compound, symmetry, case, method, result
α-Ti, P63/mmc, +1% uniaxial strain along [1-100], PET-OMAD-S (machine-learned potential), lowest optical phonon at the zone centre (negative if imaginary) 108.0 cm⁻¹
tetragonal In2ScAlO6, P4/mmm, -, MACE-MPA-0 (machine-learned potential), lowest optical phonon at the zone centre (negative if imaginary) -336.8 cm⁻¹
cubic SrWO3, Pm-3m, -, PET-OMAD-S (machine-learned potential), lowest optical phonon at the zone centre (negative if imaginary) 78.54 cm⁻¹
tetragonal AgTlSe2, I-42d, -, PET-OMat-S (machine-learned potential), lowest optical phonon at the zone centre (negative if imaginary) 31.76 cm⁻¹
TiNF, F-43m, -, PBE+U, lowest optical phonon at the zone centre (negative if imaginary) 242.9 cm⁻¹
hexagonal close-packed rhenium, -, +1.6% uniaxial strain along [1-100], EAM (force field), lowest optical phonon at the zone centre (negative if imaginary) 125.8 cm⁻¹
rhombohedral ordered Ga0.5Al0.5Sb, R3m, -, vdW-DF, lowest optical phonon at the zone centre (negative if imaginary) 49.13 cm⁻¹
cubic Ba2LaPO6, Fm-3m, -, PBEsol, lowest optical phonon at the zone centre (negative if imaginary) 116.1 cm⁻¹
gallium arsenide, -, -0.75% biaxial strain in the (110) plane, LDA, lowest optical phonon at the zone centre (negative if imaginary) 274.2 cm⁻¹
monoclinic GaSc4InN6, C2/m, -, PET-OMAD-S (machine-learned potential), lowest optical phonon at the zone centre (negative if imaginary) 112.5 cm⁻¹
orthorhombic sodium tantalate, Pnma, -2% uniaxial strain along [001], PBE, lowest optical phonon at the zone centre (negative if imaginary) 48.32 cm⁻¹; mean electronic relative permittivity 5.284; long-wavelength refractive index (mean over directions) 2.299
ferroelectric lithium tantalate, -, +0.75% uniaxial strain along [11-20], PBE, lowest optical phonon at the zone centre (negative if imaginary) 132.6 cm⁻¹